First-principles data

| Compound | Space group | System | Method | Remark | Result |
|---|---|---|---|---|---|
| niobium metal | Im-3m, No. 229 | suspended (100)-oriented film, 2.99 nm in thickness,, 18-layer slab at 300 K, current in the [011] direction | r2SCAN meta-GGA | not checked against measurements | ballistic-limit G/W (chemical potential shift Δμ = -0.2 eV) 58.9 G₀/nm; ballistic-limit G/W (chemical potential shift Δμ = -0.1 eV) 54.3 G₀/nm; ballistic-limit G/W (chemical potential shift Δμ = +0.1 eV) 47.7 G₀/nm; ballistic-limit G/W (chemical potential shift Δμ = +0.2 eV) 40.0 G₀/nm |
| Ag | Fm-3m | free-standing 1.85 nm thick (100) film, 9 atomic layers, 300 K, current along [001] | PBEsol + non-self-consistent spin-orbit coupling on rescaled r²SCAN geometries | not checked against measurements | ballistic-limit G/W (chemical potential shift Δμ = -0.2 eV) 19.1 G₀/nm; ballistic-limit G/W (chemical potential shift Δμ = -0.1 eV) 19.0 G₀/nm; ballistic-limit G/W (chemical potential shift Δμ = +0.1 eV) 19.9 G₀/nm; ballistic-limit G/W (chemical potential shift Δμ = +0.2 eV) 20.5 G₀/nm |
| molybdenum | Im-3m, No. 229 | suspended (110)-oriented film, 0.67 nm in thickness,, 3-layer slab at 300 K, current in the [001] direction | PBEsol + non-self-consistent spin-orbit coupling on rescaled r²SCAN geometries | not checked against measurements | width-normalised Sharvin conductance G_Sh/W 12.7 G₀/nm; ballistic conductance per unit area 1.48 ×10¹⁵ S/m²; (G_bal/A)/(G_bal/A)_bulk 1.14; relative conductivity σ/σ_bulk (constant-τ approximation, same τ for both) 0.922 |
| iridium | Fm-3m, No. 225 | suspended (110)-oriented film, 0.68 nm in thickness,, 5-layer slab at 300 K, current in the [1-10] direction | r2SCAN meta-GGA | not checked against measurements; magnetic here, unlike the bulk, perhaps spuriously; functionals differ widely on its moments | width-normalised Sharvin conductance G_Sh/W 12.9 G₀/nm; ballistic conductance per unit area 1.47 ×10¹⁵ S/m²; (G_bal/A)/(G_bal/A)_bulk 0.731; relative conductivity σ/σ_bulk (constant-τ approximation, same τ for both) 0.571; percentage of ballistic conductance carried by majority-spin electrons 52 % |